Simulation summary

Ag4HfTe4 (I-42m, no. 121)
functional: a thermal average over PBEsol's bands (fitted to HSE06's, with spin-orbit coupling)
HSE06 hole conductivity mass m*_cond: 0.813 mₑ

CdAlSbTe (R3m, no. 160)
functional: a thermal average over PBEsol's bands (fitted to HSE06's, with spin-orbit coupling)
HSE06 hole conductivity mass m*_cond: 0.362 mₑ

AgZn2GaSe4 (I-42m)
functional: a thermal average over PBEsol's bands (fitted to HSE06's, with spin-orbit coupling)
HSE06 hole conductivity mass m*_cond: 0.799 mₑ

CaTiF6 (Fm-3m)
functional: a thermal average over PBEsol's bands (fitted to HSE06's, with spin-orbit coupling)
HSE06 hole conductivity mass m*_cond: 5.984 mₑ

CaP (P-62m, no. 189)
functional: a thermal average over PBEsol's bands (fitted to HSE06's, with spin-orbit coupling)
HSE06 hole conductivity mass m*_cond: 0.532 mₑ

Zn2SeS (P-4m2)
functional: a thermal average over PBEsol's bands (fitted to HSE06's, with spin-orbit coupling)
HSE06 hole conductivity mass m*_cond: 0.750 mₑ